First-principles data

C4Ge4PbSi7 (P3m1, trigonal)
functional: LDA
N(E) within ~0.4 eV of E_F: 0.256 states/eV per atom

AsCdClHg (P3m1, trigonal), constrained to the CdHgPCl lattice
functional: GGA-PBE
N(E) within ~0.2 eV of E_F: 0.181 states/eV per atom
average Fermi velocity: 3.547 10⁵ m/s

HfNbO6Pb2 (P4/mmm, tetragonal), (001) biaxial strain, ε = -1.5%
functional: GGA-PBEsol
lattice strain perpendicular to the (001) planes: 0.983 %

AsCd2Cl (P3m1, trigonal), P = 4.5 GPa
functional: GGA-PBEsol
remark: without LO-TO splitting
highest Γ-point phonon frequency: 228 cm⁻¹